First-principles data

According to HSE06, Zr(SO4)2 [Pnma] (temperature: 300) has a largest principal value of the lattice thermal conductivity tensor at room temperature (HSE06, phonon BTE) of 1.57 W m-1 K-1, an average lattice thermal conductivity without isotope scattering at room temperature from the Boltzmann transport equation using HSE06 of 1.34 W m-1 K-1, a τ_4ph⁻¹/τ_tot⁻¹ for heat-carrying phonons at room temperature (HSE06, Boltzmann equation) of 34.1 %, a phonon mean free path at which the normalized cumulative κL reaches 0.5 (BTE with HSE06, T = 300 K) of 2.5 nm, a κL along a at room temperature (HSE06, BTE) of 1.27 W m-1 K-1 and a κph,b (300 K, HSE06 BTE) of 1.57 W m-1 K-1.

According to HSE06, TiV2O4 [Fd-3m] (temperature: 300) (remark: without scattering by spins) has a largest principal value of the lattice thermal conductivity tensor at room temperature (HSE06, phonon BTE) of 29.17 W m-1 K-1, an average lattice thermal conductivity without isotope scattering at room temperature from the Boltzmann transport equation using HSE06 of 29.41 W m-1 K-1, a κL along a at room temperature (HSE06, BTE) of 29.17 W m-1 K-1, a κph,b (300 K, HSE06 BTE) of 29.17 W m-1 K-1 and a lattice thermal cond. κ_latt ∥ c (T = 300 K, HSE06, Boltzmann eq.) of 29.17 W m-1 K-1.

According to HSE06, WTe₃O₁₂ [P-1] (temperature: 300) has a largest principal value of the lattice thermal conductivity tensor at room temperature (HSE06, phonon BTE) of 34.87 W m-1 K-1, an average lattice thermal conductivity without isotope scattering at room temperature from the Boltzmann transport equation using HSE06 of 30.53 W m-1 K-1, a τ_4ph⁻¹/τ_tot⁻¹ for heat-carrying phonons at room temperature (HSE06, Boltzmann equation) of 3.0 %, a phonon mean free path at which the normalized cumulative κL reaches 0.5 (BTE with HSE06, T = 300 K) of 57.6 nm, a κL along a at room temperature (HSE06, BTE) of 28.81 W m-1 K-1 and a κph,b (300 K, HSE06 BTE) of 33.48 W m-1 K-1.

At the HSE06 level, lithium disilicate (Li₂Si₂O₅) [Ccc2] shows a largest principal value of the lattice thermal conductivity tensor at room temperature (HSE06, phonon BTE) of 10.24 W m-1 K-1.

According to HSE06, NaLuO₂ [R-3m] has a largest principal value of the lattice thermal conductivity tensor at room temperature (HSE06, phonon BTE) of 12.72 W m-1 K-1.

At the HSE06 level, barium yttrium oxide (BaY₂O₄) [Pnma] shows a largest principal value of the lattice thermal conductivity tensor at room temperature (HSE06, phonon BTE) of 8.13 W m-1 K-1.

At the HSE06 level, NbBO₄ [I4₁/amd] (temperature: 300) shows a largest principal value of the lattice thermal conductivity tensor at room temperature (HSE06, phonon BTE) of 49.72 W m-1 K-1, an average lattice thermal conductivity without isotope scattering at room temperature from the Boltzmann transport equation using HSE06 of 40.81 W m-1 K-1, a τ_4ph⁻¹/τ_tot⁻¹ for heat-carrying phonons at room temperature (HSE06, Boltzmann equation) of 2.3 %, a phonon mean free path at which the normalized cumulative κL reaches 0.5 (BTE with HSE06, T = 300 K) of 109.2 nm, a κL along a at room temperature (HSE06, BTE) of 36.07 W m-1 K-1 and a κph,b (300 K, HSE06 BTE) of 36.07 W m-1 K-1.

At the HSE06 level, Ca₄MgZn(AsO₄)₄·4H₂O [P-1] shows a largest principal value of the lattice thermal conductivity tensor at room temperature (HSE06, phonon BTE) of 2.95 W m-1 K-1.

At the HSE06 level, Cu2ZnSnSeS3 [Cm] (temperature: 300) shows a largest principal value of the lattice thermal conductivity tensor at room temperature (HSE06, phonon BTE) of 8.66 W m-1 K-1, an average lattice thermal conductivity without isotope scattering at room temperature from the Boltzmann transport equation using HSE06 of 7.45 W m-1 K-1, a τ_4ph⁻¹/τ_tot⁻¹ for heat-carrying phonons at room temperature (HSE06, Boltzmann equation) of 16.2 %, a phonon mean free path at which the normalized cumulative κL reaches 0.5 (BTE with HSE06, T = 300 K) of 231.1 nm, a κL along a at room temperature (HSE06, BTE) of 8.60 W m-1 K-1 and a κph,b (300 K, HSE06 BTE) of 6.89 W m-1 K-1.

At the HSE06 level, CdGaSbTe [R3m] (temperature: 300) shows a largest principal value of the lattice thermal conductivity tensor at room temperature (HSE06, phonon BTE) of 8.65 W m-1 K-1, an average lattice thermal conductivity without isotope scattering at room temperature from the Boltzmann transport equation using HSE06 of 8.25 W m-1 K-1, a τ_4ph⁻¹/τ_tot⁻¹ for heat-carrying phonons at room temperature (HSE06, Boltzmann equation) of 18.3 %, a phonon mean free path at which the normalized cumulative κL reaches 0.5 (BTE with HSE06, T = 300 K) of 65.9 nm, a κL along a at room temperature (HSE06, BTE) of 8.65 W m-1 K-1 and a κph,b (300 K, HSE06 BTE) of 8.65 W m-1 K-1.

According to HSE06, Li₂Mg₃Si₂ [R3m] has a largest principal value of the lattice thermal conductivity tensor at room temperature (HSE06, phonon BTE) of 3.41 W m-1 K-1 and an increase in lattice thermal conductivity on isotopic purification at room temperature (HSE06) of 1.0 %.

At the HSE06 level, CuTaO₃ [C2/m] shows a largest principal value of the lattice thermal conductivity tensor at room temperature (HSE06, phonon BTE) of 6.93 W m-1 K-1.